DFT results

PBEsol run on Si(001)-2×1 with all other surface sites capped by H, band of the Si-Si stretch of SiH2 bonded to two Si (mixed with the Si-Si stretch of SiH3 bonded to Si; motion of the slab's own bonds; one mode per cell) at the reacting site after the step Si2H6(g) → Si2H5* + H* (at the two atoms of one dimer (bare Si and bare Si)), 2.4 nm² per periodic cell (remark: the product may have lower forms) finished: d_avg of the bonds involved in the stretching mode = 2.352 Å
HSE06 on r2SCAN geometries run on amorphous Ga-Zn oxide (Ga:Zn = 1:1), Ga atom (neighbours O at 1.83, 1.83, 1.84 and 1.88 Å; nearest metal Zn at 2.95 Å; 4.49 Å from the defect) at an O vacancy (charge +1; the missing O was bonded to 2 Ga and 1 Zn; nearest metals Zn at 1.5 Å, Ga at 1.8 Å, Ga at 3.0 Å, Ga at 3.1 Å and Ga at 3.3 Å) (remark: a learned potential made the glass; this form is never the stable one in HSE06) finished: s-channel spin population in the atom's projector augmented-wave sphere = 0.003 electrons, p spin population ρ_p inside the atom's PAW sphere = 0.004 electrons, n_d↑ − n_d↓ in the atom's PAW sphere = 0.002 electrons